Computed values

RPBE//rev-vdW-DF2 run on SiHCl2 adsorbed on Si-terminated TaSi2(10-12) precovered with 9.2 Cl per nm², surface cell area 1.53 nm² (remark: the same calculation in rev-vdW-DF2 missed its lab check on clean surfaces; the surface itself rearranges; the layer rearranges into a higher form than its reference, and a lower one may exist; an adsorbed state may be short-lived; the layer has a lower arrangement that the search missed; may include a further rebuilding of the surface; the layer is metastable) finished: formation energy relative to HCl(g), SiH4(g) and H2(g) = 0.52 eV, ΔE_ads relative to the clean surface (positive = weaker adsorption) = 2.03 eV
HISS run on N vacancy close to the GaN(1-100)/Si3N4 interface, 6.3 Å into the GaN from interface 2, at a site bonded to 4 Ga, Fermi level at the VBM of GaN, against N2 molecules (remark: one site in one model; not checked against measurements) finished: defect formation energy in charge state +1 = 1.12 eV, defect formation energy in charge state 0 = 4.64 eV, defect formation energy in charge state -1 = 8.23 eV
HSE06 (relaxed in HSE06) run on interstitial chlorine in amorphous indium gallium zinc oxide (In:Ga:Zn = 1:2:1), site where it relaxes to chloride at q = -1, with a Cl–Zn bond of 2.30 Å and a Cl–In bond of 2.82 Å, Fermi level at the CBM, referenced to ½Cl2 (remark: a learned potential made the glass; not checked against measurements; one site in one model) finished: formation energy in charge state -1 = -0.11 eV
optB88-vdW//rev-vdW-DF2 run on Ni(cyclo[C(CHCH3)CHCHCHCH]) adsorbed on Ni/Si-terminated NiSi(010) (axes b < a < c) (remark: the same calculation in rev-vdW-DF2 missed its lab check; a bond is so stretched that an adsorbate may be little more than its pieces) finished: formation energy, ΔE_form, using solid Ni, CH4 gas and H2 gas as references = 5.17 eV
rev-vdW-DF2 run on Zr(CH3O)(MeCp)2 adsorbed on Al-terminated D023-ZrAl3(110) (remark: this method missed its lab check; some starts fell apart, so it may be short-lived) finished: E_f (vs. Zr(s), CH4(g), H2O(g), H2(g)) = 8.87 eV
r2SCAN+rVV10//rev-vdW-DF2 run on CH2CH2OH adsorbed on PF3-precovered Ir(111) with 2.9 PF3 per nm², surface cell area 1.03 nm² (remark: the same calculation in rev-vdW-DF2 missed its lab check on clean surfaces) finished: formation energy relative to CH4(g), H2O(g) and H2(g) = 1.12 eV, ΔE_ads relative to the clean surface (positive = weaker adsorption) = 0.02 eV
rev-vdW-DF2 run on HfCp2Cl adsorbed on Hf/N-terminated HfN(100) (remark: this method missed its lab check) finished: E_f (vs. Hf(s), CH4(g), HCl(g), H2(g)) = 6.39 eV
RPBE//rev-vdW-DF2 run on CH2OH adsorbed on Mo(110) precovered with 1.8 CH2CHCHCH2 per nm², 1.12 nm² cell (remark: the same calculation in rev-vdW-DF2 missed its lab check on clean surfaces; the layer has a lower arrangement that the search missed) finished: formation energy relative to CH4(g), H2O(g) and H2(g) = 1.46 eV, ΔE_ads relative to the clean surface (positive = weaker adsorption) = 0.13 eV
r²SCAN run on O interstitial near the amorphous ZrO2/amorphous Al2O3 interface, located 0.9 Å inside the amorphous Al2O3 layer from interface 1, coordinated by 2 Al + 1 Zr at charge +2 and by 3 Al at charge -2, Fermi level set to the amorphous ZrO2 VBM, chemical potential from the O2 molecule (remark: one site in one model; not converged with the cell's size; its depth differs with its charge; not checked against measurements) finished: defect formation energy in charge state -2 = 3.14 eV
r²SCAN run on interstitial O near the interface of SiO2 on Si(111), 0.4 Å into the Si from interface 2, bonded to 2 Si at charge 0, Fermi level at the VBM of Si, against O2 molecules (remark: one site in one model; not checked against measurements) finished: defect formation energy in charge state 0 = -3.71 eV
HISS run on near-interface H interstitial in Si2N2O/Si(001), interface 1, 0.5 Å on the Si side, 1 Si coordination for charge +1, 1 Si coordination for charge -1, EF = EV of Si, μ referenced to H2 molecules (remark: one site in one model; includes a wider rearrangement of the stack; not checked against measurements) finished: defect formation energy in charge state +1 = -0.38 eV
r²SCAN run on interstitial H near the interface of HfO2/SiO2 on Si0.75Ge0.25(001) strained to Si, 0.0 Å into the Si0.75Ge0.25 from interface 1, the upper (001) face of Si0.75Ge0.25 against SiO2, bonded to 1 Ge + 1 Si at charge +1, bonded to 1 Si at charge -1, Fermi level at the VBM of Si0.75Ge0.25, against H2 molecules (remark: one site in one model; not checked against measurements) finished: defect formation energy in charge state +1 = 0.64 eV, defect formation energy in charge state 0 = 0.89 eV, defect formation energy in charge state -1 = 1.36 eV
HSE06 run on O_i in the interface region of Al2O3 on As-terminated In0.5Ga0.5As(001), 0.2 Å into the In0.5Ga0.5As from interface 1, the upper As-terminated (001) face of In0.5Ga0.5As against Al2O3, bonded to 1 Al + 1 As at charge +2, bonded to 1 Al + 1 As at charge 0, Fermi level at the VBM of In0.5Ga0.5As, against O2 molecules (remark: one site in one model; includes a wider rearrangement of the stack; not checked against measurements) finished: defect formation energy in charge state +1 = -2.43 eV, defect formation energy in charge state 0 = -2.64 eV
RPBE//rev-vdW-DF2 run on COOH adsorbed on the Rh (100) facet (remark: the same calculation in rev-vdW-DF2 missed its lab check) finished: formation energy relative to H2O(g), CH4(g) and H2(g) = 1.94 eV
rev-vdW-DF2 run on RhCl2 on the Al/Rh-terminated (110) surface of RhAl at an initial AlCl coverage of 5.9 nm⁻², surface cell area 1.01 nm² (remark: this method missed its lab check on clean surfaces; the layer rearranges into a higher form than its reference, and a lower one may exist; an adsorbed state may be short-lived) finished: formation energy, ΔE_form, using solid Rh, HCl gas and H2 gas as references = 0.23 eV, ΔE_ads relative to the clean surface (positive = weaker adsorption) = 1.87 eV
HSE06 run on O interstitial near the amorphous Al2O3/amorphous InGaZn4O7 interface, d = 6.4 Å from interface 2 into the a-InGaZn4O7, q = 0: bonded to 3 In, q = -2: bonded to 3 In, Fermi level at the valence-band maximum of amorphous InGaZn4O7, relative to O2 molecules (remark: one site in one model; its depth differs with its charge; not checked against measurements) finished: defect formation energy in charge state -1 = 3.09 eV
DD-PBE0 run on N dopant at the O site of amorphous Ga-Zn-O with cation ratio Ga:Zn = 1:1, on a threefold O site with Ga (1.86, 1.87 Å) and Zn (1.93 Å) neighbors in the defect-free host, Fermi energy at the conduction band edge, with respect to ½N2 and ½O2 (remark: a learned potential made the glass; not checked against measurements, and a related check on crystals missed; a single hole may be bound too weakly; one site in one model) finished: formation energy in charge state 0 = 4.60 eV
r²SCAN run on carbon interstitial (C_i) in the vicinity of the SiO2–4H-SiC(11-20) interface, 0.7 Å into the amorphous SiO2 from interface 2, bonded to 1 C + 1 O at charge +2, bonded to 1 O + 2 Si at charge -2, Fermi level at the VBM of 4H-SiC, against graphite (remark: one site in one model; includes a wider rearrangement of the stack; not checked against measurements) finished: defect formation energy in charge state +1 = 1.39 eV, defect formation energy in charge state 0 = 1.43 eV, defect formation energy in charge state -1 = 4.05 eV
r²SCAN run on germanium vacancy close to the interface between SiO2 and Si0.75Ge0.25(110) strained to the Si lattice constant, 2.9 Å into Si0.75Ge0.25 from interface 1, 1 Ge/3 Si-bonded site, EF at VBM(Si0.75Ge0.25), Ge reservoir (remark: one site in one model; a nearby site is lower; a lower state of another sort isn't counted; not checked against measurements) finished: defect formation energy in charge state +1 = 3.72 eV
HSE06 run on O vacancy in amorphous In–W–Zn–O with a cation ratio In:W:Zn of 3:1:2, O coordination 1 In + 1 Zn, mean of 4 sites, Fermi level at EC, versus ½O2 (remark: a learned potential made the glass; not checked against measurements; single trapped electrons weren't searched, and may be lower in hybrids) finished: formation energy in charge state +2 = 3.56 eV
optB88-vdW//rev-vdW-DF2 run on SiHI2 adsorbed on the mixed cobalt/silicon-terminated (100) face of CoSi already covered with 8.5 chlorine atoms per square nanometer, surface cell area 1.17 nm² (remark: the same calculation in rev-vdW-DF2 missed its lab check on clean surfaces; the surface itself rearranges; the layer rearranges into a higher form than its reference, and a lower one may exist) finished: formation energy relative to HI(g), SiH4(g) and H2(g) = -0.33 eV, ΔE_ads relative to the clean surface (positive = weaker adsorption) = 3.33 eV
optB88-vdW//rev-vdW-DF2 run on NH2 adsorbed on PF3-precovered Ru(0001) with 2.9 PF3 per nm², surface cell area 1.02 nm² (remark: the same calculation in rev-vdW-DF2 missed its lab check on clean surfaces) finished: formation energy w.r.t. NH3(g) + H2(g) = -0.82 eV, ΔE_ads relative to the clean surface (positive = weaker adsorption) = -0.09 eV
HISS run on one added water molecule, intact or split into two hydroxyls, in amorphous In-Zn oxide (In:Zn = 2:1), averaged over void-adjacent sites, EF at the CBM, relative to H₂O(g) (remark: a learned potential made the glass; not checked against measurements, and a related check on crystals missed; without dispersion) finished: E^f(q = 0) for the 2 OH configuration = -1.38 eV, energy of formation, q = 0, as an intact molecule = -0.66 eV
HSE06 run on N vacancy close to the Al0.25Ga0.75N(0001)/Al2O3 interface, 6.1 Å into the Al0.25Ga0.75N from interface 2, the N face, (000-1), of Al0.25Ga0.75N against Al2O3, at a site bonded to 1 Al + 3 Ga, Fermi level at the VBM of Al0.25Ga0.75N, against N2 molecules (remark: one site in one model; not checked against measurements) finished: defect formation energy in charge state +3 = -0.05 eV, defect formation energy in charge state +1 = 1.33 eV, defect formation energy in charge state 0 = 4.60 eV, defect formation energy in charge state -1 = 8.06 eV
rev-vdW-DF2 run on Ni(C2H5)Cl on Al-terminated NiAl(100) (remark: this method missed its lab check) finished: E_f (vs. Ni(s), CH4(g), HCl(g), H2(g)) = -1.65 eV
r2SCAN+rVV10//rev-vdW-DF2 run on adsorbed Al(CH3)2Cl2 on θ-CuAl2(101) with mixed Al/Cu termination (remark: the same calculation in rev-vdW-DF2 missed its lab check) finished: E_f (vs. Al(s), CH4(g), HCl(g), H2(g)) = -2.45 eV
HSE06 run on substitutional nitrogen (N_O) near the interface in an amorphous HfO2-on-In3GaZn2O8 stack, both layers amorphous, 0.5 Å into the amorphous HfO2 from interface 1, at a site bonded to 2 Hf + 1 In + 1 Zn, Fermi level at the VBM of amorphous In3GaZn2O8, against N2 molecules and O2 molecules (remark: one site in one model; not checked against measurements) finished: defect formation energy in charge state 0 = 5.22 eV, defect formation energy in charge state -1 = 6.05 eV
HISS run on substitutional germanium (Ge_Hf) near the interface in an amorphous HfO2-on-SiO2 stack, both layers amorphous, 0.1 Å into the amorphous HfO2 from interface 2, at a site bonded to 7 O, Fermi level at the VBM of amorphous HfO2, against Ge and hcp Hf (remark: one site in one model; not converged with the cell's size; a hybrid's energy for a metal is a doubtful reference; not checked against measurements) finished: defect formation energy in charge state +1 = 6.46 eV
RPBE//rev-vdW-DF2 run on Ir(C2H4)2Cp adsorbed on Si-terminated IrSi(011) (axes b < a < c) (remark: the same calculation in rev-vdW-DF2 missed its lab check) finished: formation energy (against Ir(C2H4)2Cp(g)) = 0.26 eV
r²SCAN run on O interstitial near the interfaces of a ZrO2/SiO2/Si(001) gate stack, 0.2 Å into the amorphous SiO2 from interface 3, the second interface of SiO2 with ZrO2, bonded to 1 O + 2 Zr at charge 0, bonded to 2 Zr at charge -2, Fermi level at the VBM of Si, against O2 molecules (remark: one site in one model; the defect moves or rebonds away from this site; not converged with the cell's size; its depth differs with its charge; not checked against measurements) finished: defect formation energy in charge state -1 = 0.08 eV, defect formation energy in charge state -2 = -1.42 eV
HISS run on interstitial H near the interface of pseudomorphic Ge on Si(001), 4.1 Å into the Si from interface 1, bonded to 2 Si at charge +1, bonded to 1 Si at charge -1, Fermi level at the VBM of Ge, against H2 molecules (remark: one site in one model; its depth differs with its charge; not checked against measurements) finished: defect formation energy in charge state +1 = 1.69 eV
HSE06 run on Ga_As centre near the interface of HfO2-capped GaAs(110), 5.2 Å into the GaAs from interface 1, the upper (110) face of GaAs against HfO2, at a site bonded to 4 Ga, Fermi level at the VBM of GaAs, against α-Ga and grey As (remark: one site in one model; its depth differs with its charge; a hybrid's energy for a metal is a doubtful reference; not checked against measurements) finished: defect formation energy in charge state +2 = 2.66 eV